{"compound": "Li6SbAs", "space_group": "R-3m", "system": "neutral Sb vacancy, 32-atom cell", "method": "LDA", "remark": "doubtful: the moment doesn't fit the electron count, so bands are partly filled on this k-mesh", "net spin moment of the cell [μB]": 0.777, "largest spin moment on one atom [μB]": 0.019}
{"compound": "Ge2AlSi13", "space_group": "P1", "system": "middle pair", "method": "PBEsol", "calculated widest gap near the Fermi level [eV]": 0.232, "calculated gap between filled and empty levels [eV]": 0.000}